| crystal | system | method | remark | result |
|---|---|---|---|---|
| amorphous SiO2 sandwiched between TaN(001) electrodes with 4.0 additional O atoms/nm² | mean line of the regular Ta atoms inside the electrode in a stack | r2SCAN ΔSCF | one small model of the interface | EB^F(Ta 4f, solid) − EB^V(Ta 4f, TaF5 gas) -11.82 eV |
| monoclinic HfO2(001) film with TaN(001) top and bottom electrodes | Ta atom (bonded to 5 N at 2.17 to 2.50 Å and 1 O at 2.27 Å; in the electrode's outer plane) in a stack | LAK ΔSCF on r2SCAN geometries | atoms' shifts narrowly missed their lab check; one small model of the interface; the stack has a lower, rebuilt form | EB^F(Ta 4f, solid) − EB^V(Ta 4f, TaF5 gas) -11.77 eV; XPS binding-energy shift of Ta 4f referenced to the average line in the electrode's interior 0.09 eV |